When cubic perovskite BaO3Ti ((001)-plane biaxial strain: +2%, cell clamped out of plane) is calculated with MS2, the computed energy gap is 1.90 eV. In the lab, unstrained BaO3Ti (Pm-3m) shows a band gap of 3.41 eV (thermal gap from high-temperature equilibrium conductivity (above 600 C), conductivity minimum vs PO2).

When orthorhombic ordered Ta0.5Nb0.5WMo (Amm2, no. 38) ((100)-plane biaxial strain: +1.6%) is calculated with PBE, the density of states N(E) averaged over approximately EF ± 0.2 eV is 0.488 states/eV per atom.